Computed values

Within r2SCAN meta-GGA, rhombohedral intermetallic BaPd6Al12 (space group R-3m) is found to have a 5p-projected electron count per Ba site in the occupied bands of 5.9, a centroid of the occupied Ba 5p PDOS (E_F = 0) of -13.99 eV, a 4d-projected electron count per Pd site in the occupied bands of 9.3, a centroid of the occupied Pd 4d PDOS (E_F = 0) of -4.62 eV, a 3p-projected electron count per Al site in the occupied bands of 2.2 and a centroid of the occupied Al 3p PDOS (E_F = 0) of -3.88 eV.

Within r2SCAN meta-GGA, tetragonal OOsPPr (space group P4/nmm) is found to have a 2p-projected electron count per O site in the occupied bands of 4.8 and a centroid of the occupied O 2p PDOS (E_F = 0) of -3.81 eV.

Within r2SCAN meta-GGA, tetragonal barium lanthanum iridium germanide (BaLaIr4Ge4) (space group P4/mmm) is found to have a 5d-projected electron count per Ir site in the occupied bands of 8.1, a centroid of the occupied Ir 5d PDOS (E_F = 0) of -3.31 eV, a 4s-projected electron count per Ge site in the occupied bands of 1.4, a centroid of the occupied Ge 4s PDOS (E_F = 0) of -9.49 eV, a 4p-projected electron count per Ge site in the occupied bands of 2.9 and a centroid of the occupied Ge 4p PDOS (E_F = 0) of -4.01 eV.

Within r2SCAN meta-GGA, Pd4Au3Sn2 (space group C2/m) is found to have a 4d-projected electron count per Pd site in the occupied bands of 9.4, a centroid of the occupied Pd 4d PDOS (E_F = 0) of -2.97 eV, a 5d-projected electron count per Au site in the occupied bands of 9.7, a centroid of the occupied Au 5d PDOS (E_F = 0) of -4.68 eV, a 5s-projected electron count per Sn site in the occupied bands of 1.4 and a centroid of the occupied Sn 5s PDOS (E_F = 0) of -8.11 eV.

monoclinic intermetallic Hf2MnGa6 (space group C2/m) was studied in r2SCAN meta-GGA, where its 5d-projected electron count per Hf site in the occupied bands equals 3.1, its centroid of the occupied Hf 5d PDOS (E_F = 0) equals -2.39 eV, its 3d-projected electron count per Mn site in the occupied bands equals 5.8, its centroid of the occupied Mn 3d PDOS (E_F = 0) equals -2.51 eV, its 4s-projected electron count per Ga site in the occupied bands equals 1.0 and its centroid of the occupied Ga 4s PDOS (E_F = 0) equals -6.86 eV.

Within r2SCAN meta-GGA, cubic lithium neptunium nitride (Li3NpN3) (space group Pm-3m) is found to have a 6d-projected electron count per Np site in the occupied bands of 2.1, a barycentre of the filled part of the Np 6d band referenced to the valence band edge E_v of -3.59 eV, a 5f-projected electron count per Np site in the occupied bands of 3.9, a barycentre of the filled part of the Np 5f band referenced to the valence band edge E_v of -1.40 eV, a 2p-projected electron count per N site in the occupied bands of 4.0 and a barycentre of the filled part of the N 2p band referenced to the valence band edge E_v of -2.44 eV.

hexagonal GeHf3Ru3Si2 (space group P-62m) was studied in r2SCAN meta-GGA, where its 4p-projected electron count per Ge site in the occupied bands equals 2.8, its centroid of the occupied Ge 4p PDOS (E_F = 0) equals -4.28 eV, its 3p-projected electron count per Si site in the occupied bands equals 3.0 and its centroid of the occupied Si 3p PDOS (E_F = 0) equals -3.67 eV.

monoclinic intermetallic Cu2AuZn2 (space group C2/m) was studied in r2SCAN meta-GGA, where its 3d-projected electron count per Cu site in the occupied bands equals 9.8, its centroid of the occupied Cu 3d PDOS (E_F = 0) equals -3.05 eV, its 5d-projected electron count per Au site in the occupied bands equals 9.8, its centroid of the occupied Au 5d PDOS (E_F = 0) equals -5.35 eV, its 3d-projected electron count per Zn site in the occupied bands equals 10 and its centroid of the occupied Zn 3d PDOS (E_F = 0) equals -7.78 eV.

tetragonal intermetallic Ba2PdGa10 (space group I4/mmm) was studied in r2SCAN meta-GGA, where its 4p-projected electron count per Ga site in the occupied bands equals 2.2 and its centroid of the occupied Ga 4p PDOS (E_F = 0) equals -3.25 eV.

Within r2SCAN+rVV10, monoclinic C4H7N3O (space group P21/c) is found to have a 2p-projected electron count per C site in the occupied bands of 2.7, a barycentre of the filled part of the C 2p band referenced to the valence band edge E_v of -4.99 eV, a 1s-projected electron count per H site in the occupied bands of 0.7, a barycentre of the filled part of the H 1s band referenced to the valence band edge E_v of -5.53 eV, a 2p-projected electron count per O site in the occupied bands of 4.8 and a barycentre of the filled part of the O 2p band referenced to the valence band edge E_v of -2.83 eV.

orthorhombic intermetallic Mg2Hf3Zn2 (space group Cmmm) was studied in r2SCAN meta-GGA, where its 5d-projected electron count per Hf site in the occupied bands equals 3.2, its centroid of the occupied Hf 5d PDOS (E_F = 0) equals -1.67 eV, its 3d-projected electron count per Zn site in the occupied bands equals 10 and its centroid of the occupied Zn 3d PDOS (E_F = 0) equals -7.51 eV.

Within r2SCAN+rVV10, tetragonal Cl3F2Sb (space group I-4) is found to have a 2p-projected electron count per F site in the occupied bands of 5.6 and a barycentre of the filled part of the F 2p band referenced to the valence band edge E_v of -3.54 eV.

Within r2SCAN meta-GGA, cubic uranium silicide (USi3) (space group Pm-3m) is found to have a 6d-projected electron count per U site in the occupied bands of 3.4, a centroid of the occupied U 6d PDOS (E_F = 0) of -4.67 eV, a 5f-projected electron count per U site in the occupied bands of 3.2, a centroid of the occupied U 5f PDOS (E_F = 0) of -1.08 eV, a 3p-projected electron count per Si site in the occupied bands of 2.3 and a centroid of the occupied Si 3p PDOS (E_F = 0) of -3.69 eV.

Within r2SCAN+rVV10, cubic nickel zirconium bromide (NiZr6Br15) (space group Im-3m) is found to have a 3d-projected electron count per Ni site in the occupied bands of 8.6, a centroid of the occupied Ni 3d PDOS (E_F = 0) of -3.46 eV, a 4d-projected electron count per Zr site in the occupied bands of 2.8, a centroid of the occupied Zr 4d PDOS (E_F = 0) of -3.82 eV, a 4p-projected electron count per Br site in the occupied bands of 5.3 and a centroid of the occupied Br 4p PDOS (E_F = 0) of -4.44 eV.

Within r2SCAN meta-GGA, orthorhombic Hf3N2O3 (space group Cmc21) is found to have a 5d-projected electron count per Hf site in the occupied bands of 1.8, a barycentre of the filled part of the Hf 5d band referenced to the valence band edge E_v of -3.45 eV, a 2p-projected electron count per O site in the occupied bands of 4.9, a barycentre of the filled part of the O 2p band referenced to the valence band edge E_v of -3.96 eV, a 2p-projected electron count per N site in the occupied bands of 4.2 and a barycentre of the filled part of the N 2p band referenced to the valence band edge E_v of -1.49 eV.

rhombohedral silver ruthenium oxide (AgRuO3) (space group R-3c) was studied in r2SCAN meta-GGA, where its 4d-projected electron count per Ag site in the occupied bands equals 9.8, its barycentre of the filled part of the Ag 4d band referenced to the valence band edge E_v equals -2.35 eV, its 4d-projected electron count per Ru site in the occupied bands equals 5.6, its barycentre of the filled part of the Ru 4d band referenced to the valence band edge E_v equals -4.43 eV, its 2p-projected electron count per O site in the occupied bands equals 4.8 and its barycentre of the filled part of the O 2p band referenced to the valence band edge E_v equals -4.13 eV.

monoclinic C7H8N2O (space group C2/c) was studied in r2SCAN+rVV10, where its 2p-projected electron count per N site in the occupied bands equals 3.7 and its barycentre of the filled part of the N 2p band referenced to the valence band edge E_v equals -4.80 eV.

rhombohedral cesium rubidium zinc fluoride (Cs3Rb3ZnF8) (space group R-3m) was studied in r2SCAN meta-GGA, where its 5p-projected electron count per Cs site in the occupied bands equals 5.9, its barycentre of the filled part of the Cs 5p band referenced to the valence band edge E_v equals -5.98 eV, its 4p-projected electron count per Rb site in the occupied bands equals 6.0, its barycentre of the filled part of the Rb 4p band referenced to the valence band edge E_v equals -8.23 eV, its 3d-projected electron count per Zn site in the occupied bands equals 10 and its barycentre of the filled part of the Zn 3d band referenced to the valence band edge E_v equals -2.54 eV.

monoclinic cerium cadmium iodide (CeCd2I8) (space group C2/m) was studied in r2SCAN+rVV10, where its 5d-projected electron count per Ce site in the occupied bands equals 2.1, its 4f-projected electron count per Ce site in the occupied bands equals 1.1, its barycentre of the filled part of the Ce 4f band referenced to the valence band edge E_v equals -1.07 eV, its 4d-projected electron count per Cd site in the occupied bands equals 10, its barycentre of the filled part of the Cd 4d band referenced to the valence band edge E_v equals -8.07 eV and its 5p-projected electron count per I site in the occupied bands equals 5.3.

Within r2SCAN+rVV10, tetragonal C8H16Cu4I4S4 (space group P4/n) is found to have a 3d-projected electron count per Cu site in the occupied bands of 9.8, a barycentre of the filled part of the Cu 3d band referenced to the valence band edge E_v of -1.66 eV, a 2p-projected electron count per C site in the occupied bands of 3.2, a 1s-projected electron count per H site in the occupied bands of 0.6, a barycentre of the filled part of the H 1s band referenced to the valence band edge E_v of -6.40 eV and a 3p-projected electron count per S site in the occupied bands of 4.1.

Na3SbO3 (space group I-43m) was studied in r2SCAN meta-GGA, where its 5s-projected electron count per Sb site in the occupied bands equals 1.3, its barycentre of the filled part of the Sb 5s band referenced to the valence band edge E_v equals -6.18 eV, its 5p-projected electron count per Sb site in the occupied bands equals 1.8, its barycentre of the filled part of the Sb 5p band referenced to the valence band edge E_v equals -3.08 eV, its 2p-projected electron count per O site in the occupied bands equals 5.2 and its barycentre of the filled part of the O 2p band referenced to the valence band edge E_v equals -2.08 eV.

Within r2SCAN meta-GGA, tetragonal intermetallic In4Sn4Bi (space group I4/mmm) is found to have a 5p-projected electron count per Sn site in the occupied bands of 2.2, a centroid of the occupied Sn 5p PDOS (E_F = 0) of -3.11 eV, a 6s-projected electron count per Bi site in the occupied bands of 1.8, a centroid of the occupied Bi 6s PDOS (E_F = 0) of -10.81 eV, a 6p-projected electron count per Bi site in the occupied bands of 3.0 and a centroid of the occupied Bi 6p PDOS (E_F = 0) of -3.00 eV.

tetragonal intermetallic La5Ag2Al (space group I4/mcm) was studied in r2SCAN meta-GGA, where its 5d-projected electron count per La site in the occupied bands equals 2.3, its centroid of the occupied La 5d PDOS (E_F = 0) equals -1.26 eV, its 4f-projected electron count per La site in the occupied bands equals 0.1, its centroid of the occupied La 4f PDOS (E_F = 0) equals -0.95 eV, its 4d-projected electron count per Ag site in the occupied bands equals 9.7 and its centroid of the occupied Ag 4d PDOS (E_F = 0) equals -5.17 eV.

Within r2SCAN meta-GGA, monoclinic strontium scandium tantalum sulfide (Sr2ScTaS6) (space group P21/c) is found to have a 3d-projected electron count per Sc site in the occupied bands of 1.7, a 5d-projected electron count per Ta site in the occupied bands of 3.5, a 3p-projected electron count per S site in the occupied bands of 4.9 and a barycentre of the filled part of the S 3p band referenced to the valence band edge E_v of -2.03 eV.

monoclinic intermetallic BaGaAl (space group Cm) was studied in r2SCAN meta-GGA, where its 5p-projected electron count per Ba site in the occupied bands equals 5.9, its centroid of the occupied Ba 5p PDOS (E_F = 0) equals -13.96 eV, its 4s-projected electron count per Ga site in the occupied bands equals 1.2, its centroid of the occupied Ga 4s PDOS (E_F = 0) equals -6.20 eV, its 4p-projected electron count per Ga site in the occupied bands equals 2.6 and its centroid of the occupied Ga 4p PDOS (E_F = 0) equals -2.32 eV.

Within r2SCAN meta-GGA, hexagonal intermetallic Ba4SrInAl5 (space group P-6m2) is found to have a 5p-projected electron count per Ba site in the occupied bands of 6.0, a centroid of the occupied Ba 5p PDOS (E_F = 0) of -14.11 eV, a 5s-projected electron count per In site in the occupied bands of 1.6, a centroid of the occupied In 5s PDOS (E_F = 0) of -4.75 eV, a 5p-projected electron count per In site in the occupied bands of 3.5 and a centroid of the occupied In 5p PDOS (E_F = 0) of -0.54 eV.

rhombohedral potassium scandium protactinium sulfide (K3Sc3PaS8) (space group R-3m) was studied in r2SCAN+rVV10, where its 3p-projected electron count per K site in the occupied bands equals 6.0, its barycentre of the filled part of the K 3p band referenced to the valence band edge E_v equals -15.03 eV, its 3d-projected electron count per Sc site in the occupied bands equals 1.6, its 6d-projected electron count per Pa site in the occupied bands equals 2.5, its 5f-projected electron count per Pa site in the occupied bands equals 1.8 and its barycentre of the filled part of the Pa 5f band referenced to the valence band edge E_v equals -1.46 eV.

orthorhombic intermetallic CaY2 (space group Cmcm) was studied in r2SCAN meta-GGA, where its 4d-projected electron count per Y site in the occupied bands equals 2.1 and its centroid of the occupied Y 4d PDOS (E_F = 0) equals -0.91 eV.

Within r2SCAN meta-GGA, orthorhombic intermetallic Mg6PdIn5 (space group Cmmm) is found to have a 4d-projected electron count per Pd site in the occupied bands of 9.5, a centroid of the occupied Pd 4d PDOS (E_F = 0) of -3.06 eV, a 5s-projected electron count per In site in the occupied bands of 1.5, a centroid of the occupied In 5s PDOS (E_F = 0) of -5.52 eV, a 5p-projected electron count per In site in the occupied bands of 2.9 and a centroid of the occupied In 5p PDOS (E_F = 0) of -2.94 eV.

MnPO4 (space group P-1) was studied in r2SCAN+U, where its 3d-projected electron count per Mn site in the occupied bands equals 4.9, its barycentre of the filled part of the Mn 3d band referenced to the valence band edge E_v equals -3.39 eV, its 3p-projected electron count per P site in the occupied bands equals 1.0, its barycentre of the filled part of the P 3p band referenced to the valence band edge E_v equals -5.49 eV, its 2p-projected electron count per O site in the occupied bands equals 5.0 and its barycentre of the filled part of the O 2p band referenced to the valence band edge E_v equals -3.33 eV.

monoclinic cesium rhenium bromide (CsReBr6) (space group C2/c) was studied in r2SCAN+rVV10, where its 5p-projected electron count per Cs site in the occupied bands equals 6.0, its centroid of the occupied Cs 5p PDOS (E_F = 0) equals -7.12 eV, its 5d-projected electron count per Re site in the occupied bands equals 5.1, its centroid of the occupied Re 5d PDOS (E_F = 0) equals -3.34 eV, its 4p-projected electron count per Br site in the occupied bands equals 5.3 and its centroid of the occupied Br 4p PDOS (E_F = 0) equals -2.25 eV.

CaNiPdAl5 (space group Imm2) was studied in r2SCAN meta-GGA, where its 3d-projected electron count per Ni site in the occupied bands equals 9.0, its centroid of the occupied Ni 3d PDOS (E_F = 0) equals -2.24 eV, its 4d-projected electron count per Pd site in the occupied bands equals 9.4, its centroid of the occupied Pd 4d PDOS (E_F = 0) equals -4.31 eV, its 3p-projected electron count per Al site in the occupied bands equals 2.3 and its centroid of the occupied Al 3p PDOS (E_F = 0) equals -3.35 eV.